DFT results

Zr6InC in R-3 by DFT-HSE06 => theoretical band-gap energy 0.00 eV
La2Pd3AgGe4 in P-4m2, neutral germanium on the palladium site (Ge_Pd) (5-fold site), 30-atom cell, from the pure elements by DFT-r2SCAN => formation energy 1.06 eV
β-PbO2 in P4_2/mnm, (100) slab, 12.5 Å film by DFT-r2SCAN => average distance from each atom to its closest neighbor 2.150 Å, distance between the top and bottom atomic planes of the slab 12.16 Å, closest atom–atom distance 2.126 Å
LaZnC in C2/m, substitutional copper on the zinc site (Cu_Zn), 1 in 8 by optB88-vdW (remark: doubtful: it includes the strain energy of another functional's geometry) => substitutional energy 0.38 eV
Y4AsSe3 in I4/mmm, substitutional zirconium on the yttrium site (Zr_Y) (next to 2 As and 4 Se), 1 in 16 by TM (remark: doubtful: it includes the strain energy of another functional's geometry) => substitutional energy 1.60 eV
La3Zn2Ga in Cmmm, neutral La-on-Zn antisite, 24-atom cell by r2SCAN+SOC => electronic density of states near the Fermi level (within about 0.4 eV) 0.876 states/eV per atom
K2NaRhH6 in P-3m1, neutral potassium vacancy (V_K), 30-atom cell by DFT-r2SCAN => theoretical largest Eg near the Fermi energy 2.888 eV, theoretical highest occupied to lowest unoccupied eigenvalue gap 0.000 eV
2H delafossite CuAlO2, substitutional tellurium on the aluminum site (Te_Al), 1 in 8 by DFT-HSE06 => theoretical largest Eg near the Fermi energy 1.979 eV, theoretical highest occupied to lowest unoccupied eigenvalue gap 0.000 eV
CoAgAl2 in P-3m1 by GAM => electronic density of states near the Fermi level (within about 0.2 eV) 0.435 states/eV per atom, degree of spin polarisation around EF -21.84 %, maximum spin magnetic moment on a single atom 1.079 Bohr magnetons
kyanite (Al2SiO5) in P-1, substitutional tungsten on the aluminum site (W_Al) (site 1 of 4), 1 in 8 by BLYP => total spin magnetic moment of the cell 3 Bohr magnetons, maximum spin magnetic moment on a single atom 2.192 Bohr magnetons
Ti4Co7Ge6 in Im-3m, substitutional zinc on the germanium site (Zn_Ge), 1 in 12 by DFT-HSE06 => substitutional energy 0.49 eV
Pd7Sn8 in P2/m by PET-MAD-S 1.6 (machine-learned potential) => polycrystalline shear modulus in the Voigt-Reuss-Hill approximation 32.85 GPa, VRH-averaged elastic modulus E 87.34 GPa, νH 0.329, longitudinal wave velocity of the polycrystalline aggregate 3.728 km s⁻¹, shear sound speed (polycrystalline) 1.881 km s⁻¹, Debye temperature from elastic constants 230.5 K
MnCoB2 in Pmc2_1 by DFT-PBEsol => unit-cell parameter a 2.998 Å, lattice constant b 3.952 Å, cell length c 5.276 Å
TiMn2S6 in C2/m, two-dimensional structure, 1 layer by TM => maximum spin magnetic moment on a single atom 2.870 Bohr magnetons
Cd2P3I in C2/c, (010) slab, 4.6 Å film by BEEF-vdW => CBM depth below vacuum 4.31 eV
SnGe5Se3S3 in Cm by PET-OMat-S (machine-learned potential) => bulk modulus B 34 GPa
Ga3NPAs in Imm2, (100) surface, 7.4 Å film by DFT-PBEsol => CBM depth below vacuum 4.73 eV
Sr8AuP5 in I-4, substitutional selenium on the phosphorus site (Se_P) (site 2 of 2), 1 in 10 by DFT-PBEsol => substitutional energy -1.27 eV
Pd5CuSe8 in I-4m2, neutral selenium vacancy (V_Se) (next to 4 Pd), 28-atom cell by DFT-r2SCAN => average outward relaxation of the first-neighbor shell around the defect 0.093 Å, largest displacement magnitude among host-lattice atoms 0.380 Å
Mo4S5Se2Te, sheet by HSEsol (remark: doubtful: the step to a band edge, which was taken from another method's bands, may not hold here) => theoretical largest Eg near the Fermi energy 2.182 eV, theoretical highest occupied to lowest unoccupied eigenvalue gap 2.182 eV
Sr2P in Fd-3m, (110) slab, 11.0 Å film by DFT-r2SCAN => electron work function 2.70 eV
Zr6GaAl in P-6m2, neutral aluminum on the gallium site (Al_Ga), 48-atom cell, from the pure elements by r2SCAN+SOC => formation energy 0.10 eV
Ga5AlNP5 in Pm, neutral gallium vacancy (V_Ga) (site 5 of 5), 24-atom cell by DFT-PBEsol => maximum spin magnetic moment on a single atom 0.193 Bohr magnetons
ZrCoGe in Pnma, (001) slab, 7.1 Å film by DFT-HSE06 => theoretical band-gap energy 0.00 eV